Simulation summary

According to LDA, trigonal Co2NiPt (space group P3m1, trigonal) (uniaxial strain ∥ [1-100]: -2.4%) has a density of states within about 0.2 eV of the Fermi energy of 0.893 states/eV per atom, a mean magnitude of the group velocity on the Fermi surface of 3.546 10⁵ m/s, a spin polarization near EF of -57.56 % and a highest spin magnetic moment among all atomic sites of 1.713 Bohr magnetons. At the PET-OMAD-S (machine-learned potential) level, monoclinic N3Nb2Ta (space group Cm, monoclinic) (-2.4% isotropic strain within the (001) plane) shows an E(ε) − E(0) of 25.62 meV/atom and an average of the two in-plane principal stresses (tension taken as positive) of -16.75 GPa. According to GFN1-xTB (tight binding), trigonal MoNb3S7Se (space group P3m1, trigonal) (+1.5% isotropic strain within the (0001) plane) has an atomic volume of 17 Å3/atom. At the MEAM (force field) level, rock salt aluminum nitride (-1% isotropic strain within the (001) plane) shows a lowest ω_opt(Γ) (< 0 if imaginary) of 380.5 1/cm. According to PBEsol, rhombohedral AlCGaO (space group R3m, rhombohedral) has a lowest ω_opt(Γ) (< 0 if imaginary) of 143.7 1/cm. At the Tersoff (force field) level, zinc blende Si0.5Ge0.5 shows an atomic volume of 21 Å3/atom. At the SevenNet-0 (machine-learned potential) level, monoclinic ordered PtNiGe0.5Si1.5 (space group Pm, monoclinic) (+0.8% isotropic strain within the (001) plane) shows an atomic volume of 14 Å3/atom. According to LDA, Au2ClI (space group R-3m) has a formation energy per atom of 0.0 eV per atom. At the PBEsol level, rhombohedral ordered Mg0.5Zn0.5S0.625Se0.375 (space group R3m, rhombohedral) (-2% isotropic strain within the (0001) plane) shows an effective mass of electrons of 0.18 m0. According to PBE, MgCdZn2O4 (space group P3m1) has a lattice constant a of 3.362 angstrom, a lattice parameter c of 10.97 angstrom, a mass density of 5.125 g/cm^3, a mean NN distance of 2.017 angstrom, a smallest first-neighbour distance of zinc of 1.989 angstrom and a first-shell Zn bond distance (max.) of 2.035 angstrom. According to PBEsol, monoclinic BaSeTe (space group Cc, monoclinic) has a formation energy per atom of -1.2 eV per atom. At the PBEsol level, monoclinic AlBNP (space group Cm, monoclinic) shows a density of states within about 0.2 eV of the Fermi energy of 0.131 states/eV per atom. According to r2SCAN+D4, orthorhombic ordered Mg0.25Cd0.5Zn0.25O (space group Amm2, orthorhombic) (remark: doubtful: it includes the strain energy of another functional's geometry) has a formation energy per atom of -1.7 eV per atom. At the AM05 level, rhombohedral Al4NiRu (space group R-3m, rhombohedral) shows a calculated E_gap of 0.0 eV. At the rev-vdW-DF2 level, GeBiSbTe4 (space group R3m) (+4.5% shear strain between [1-100] and [11-20]) shows an E(ε) − E(0) of 5.575 meV/atom and a σ_shear of 1.236 GPa. At the HSE06@PBE level, a 2D form of ordered H2Mg0.5Cd0.5O2 (+1% in-plane biaxial strain) shows an electron affinity χ of 1.4 eV. According to GW (G0W0@PBEsol), cubic ordered NaBr0.75Cl0.25 (space group Pm-3m, cubic) (at a pressure of 2 GPa) has a calculated E_gap of 7.2 eV. At the LDA level, Mg2SbCl (space group P3m1) shows an effective mass of electrons of 0.19 m0. At the PBEsol level, trigonal Sc2C (discandium carbide) (space group P-3m1, trigonal) shows a stiffness matrix element C44 of -4.01 GPa, a Drude ħω_p (rms average over x, y and z) of 2.756 eV, a basal-plane Drude plasma energy ħω_p of 3.131 eV, an intraband plasma energy for polarisation parallel to the c axis of 1.781 eV, a product of resistivity and electron mean free path, averaged over directions of 15.08 10⁻¹⁶ Ω m² and a basal-plane ρλ of 11.68 10⁻¹⁶ Ω m². At the r2SCAN level, orthorhombic ordered Ge0.25Sn0.75O2 (space group Pmmm, orthorhombic) (remark: doubtful: it includes the strain energy of another functional's geometry) shows a formation energy per atom of -1.5 eV per atom. When TiC (Fm-3m) is measured, a = 4.328 Å (X-ray diffraction) and the density is 4.9 g/cm³ (cubic). According to r2SCAN, B1 titanium carbide has a lattice constant a of 4.333 angstrom, a mass density of 4.889 g/cm^3, a mean NN distance of 2.166 angstrom, a smallest first-neighbour distance of carbon of 2.166 angstrom and a first-shell C bond distance (max.) of 2.166 angstrom. At the LDA level, anatase titanium dioxide (uniaxial strain ∥ [001]: -2%) shows a lowest ω_opt(Γ) (< 0 if imaginary) of 154.6 1/cm. At the PBEsol level, orthorhombic BCoFe (space group Ima2, orthorhombic) shows a formation energy per atom of -0.4 eV per atom. At the LDA level, cubic Cu3Mg3Sb4 (space group P-43m, cubic) shows a density of states within about 0.2 eV of the Fermi energy of 0.420 states/eV per atom. At the PBEsol level, MnFe2Ni3 (space group Pmmm) shows an atomic volume of 11 Å3/atom. According to PBE, triclinic ordered Sc0.8Al0.1In0.1N (space group P-1, triclinic) has a formation energy per atom of -1.6 eV per atom. At the PET-MAD-S 1.6 (machine-learned potential) level, monoclinic ordered InP0.75As0.125Sb0.125 (space group Cm, monoclinic) (+2.25% [001]/[010] shear strain) shows an E(ε) − E(0) of 1.422 meV/atom and a σ_shear of 0.721 GPa. At the LDA (VWN) level, a sheet of ZrSe2 shows an effective mass of electrons of 0.32 m0. At the LDA level, monoclinic hafnium oxide (space group P2_1/c, monoclinic) shows a minimum pair distance r_min around Hf sites of 2.024 angstrom. At the PBEsol level, monoclinic Bi4IO4P (space group C2/m, monoclinic) (+1.5% isotropic strain within the (001) plane) shows a first-shell O bond distance (max.) of 2.433 angstrom and an out-of-plane strain normal to (001) of -1.121 %. According to PBE+D3(BJ), 1T-tin diselenide (+1.5% [1-100]/[11-20] shear strain) has a mean NN distance of 2.722 angstrom, a smallest first-neighbour distance of selenium of 2.722 angstrom and a first-shell Se bond distance (max.) of 2.741 angstrom. According to r2SCAN, D019 Ti3Ga (space group P63/mmc) (+0.75% biaxial strain in the (0001) plane) has an E(ε) − E(0) of 1.401 meV/atom and an average of the two in-plane principal stresses (tension taken as positive) of 1.852 GPa.